We ran r2SCAN+rVV10 on ScAlZrSe5 (C2/m) and found that its ΔHf is -1.48 eV atom⁻¹.
We ran HSE06 on Fe3GaO6 (P3) and found that its calculated smallest valence-to-conduction band separation at the same k-point is 3.51 eV, its volumetric mass density is 5.56 g/cc and its energy relative to competing phases is 21 meV atom⁻¹.
We ran r2SCAN on Fe2TiAl (Fm-3m) and found that its elastic shear modulus is 113 GPa and its Young's modulus is 283 GPa.
We ran r2SCAN on Co4Si3 (Cmcm) and found that its total magnetic moment per atom is 0.09 Bohr magnetons per atom.
When AgGe4As3 (P-43m) is calculated with r2SCAN, the V/N is 24.8 A^3/atom.
When ZnBeSe2 (Pna21) is calculated with HSE06, the calculated E_gap is 3.64 eV.
We ran PBEsol on a (11-21) slab of TiMnGe (P-62m) (no spin) and found that its surface formation energy is 2.33 J/m2.
When ordered Ta0.5Nb0.5Os4 (Amm2) is calculated with r2SCAN, the ΔHf is -0.08 eV atom⁻¹.
We ran r2SCAN+rVV10 on NiCoTe3 (R-3) and found that its calculated E_gap is 0.00 eV.
We ran r2SCAN on In4WO5 (P2/c) and found that its ΔHf is -1.51 eV atom⁻¹.
We ran r2SCAN+U on K13Fe17O32 (I-4) and found that its ΔHf is -1.74 eV atom⁻¹.
We ran r2SCAN+rVV10 on a (100) slab of Y2Rh3AuHg2 (Pmmm) and found that its surface formation energy is 1.59 J/m2.
When Mn4Fe5 (P21/m) is calculated with r2SCAN, the total magnetic moment per atom is 0.00 Bohr magnetons per atom.
When LaPt5Al2 (I4/mmm) is calculated with r2SCAN, the ΔHf is -1.05 eV atom⁻¹.
We ran r2SCAN on GaO (Pnnm) and found that its total magnetic moment per atom is 0.00 Bohr magnetons per atom.
When ZnGaSi2P4 (C2) is calculated with r2SCAN+rVV10, the volumetric mass density is 3.46 g/cc, the energy relative to competing phases is 92 meV atom⁻¹, the cohesive energy of the solid is 3.84 eV atom⁻¹ and the electronic density of states at the Fermi level N(EF) is 0.10 per eV per atom.
When Ca6NbO8 (Fm-3m) is calculated with r2SCAN, the elastic shear modulus is 72 GPa and the Young's modulus is 177 GPa.
When LaVP2 (Pcca) is calculated with r2SCAN+rVV10, the calculated E_gap is 0.00 eV.
We ran r2SCAN+rVV10 on ZrZnBi2 (Cmc21) and found that its volumetric mass density is 10.00 g/cc, its energy relative to competing phases is 52 meV atom⁻¹, its cohesive energy of the solid is 3.45 eV atom⁻¹ and its electronic density of states at the Fermi level N(EF) is 0.29 per eV per atom.
When BeO6 (I-42d) is calculated with r2SCAN, the volumetric mass density is 0.99 g/cc, the energy relative to competing phases is 477 meV atom⁻¹ and the cohesive energy of the solid is 3.34 eV atom⁻¹.
We ran r2SCAN+rVV10 on Bi2NiS5 (P2/m) and found that its volumetric mass density is 5.75 g/cc, its energy relative to competing phases is 99 meV atom⁻¹, its cohesive energy of the solid is 3.53 eV atom⁻¹ and its electronic density of states at the Fermi level N(EF) is 0.03 per eV per atom.
When MnTe6O13 (R-3) is calculated with r2SCAN+U, the compression modulus is 42 GPa.
When Sn3VO5 (P21/c) is calculated with r2SCAN+U+rVV10, the V/N is 15.6 A^3/atom.
We ran r2SCAN on NaFe4N4 (I4/m) and found that its ΔHf is -0.17 eV atom⁻¹.